First-principles data

[LDA on r²SCAN+rVV10 geometries] unsupported (111) nanosheet comprising 6 cationic layers of orthorhombic Pca21-HfO2, polar axis c, with 1 × (OH⁻ added on the positive face and H⁺ added on the negative face), doped with 1 Al for Hf and 1 interstitial H per 45 Å² cell, dopants in the outermost cation layer at the polarization's positive face (remark: not checked against measurements): solution energy (corundum and H2O consumed, monoclinic HfO2 formed) = -0.568 eV per Al
[r²SCAN on r²SCAN+rVV10 geometries] a free-standing (101) film of 6 cation layers cut from anatase (I41/amd) TiO2, 2×1 cell, bare, doped with 1 Al for Ti and 1 F for O per 39 Å² cell, dopants in the outermost cation layer (remark: not checked against measurements): solution energy (taking up corundum and HF and giving off rutile TiO2 and H2O) = -0.590 eV per Al, ΔE_vac(doped) − ΔE_vac(undoped) with ΔE_vac taken as dopant-side face minus far face = 0.09 eV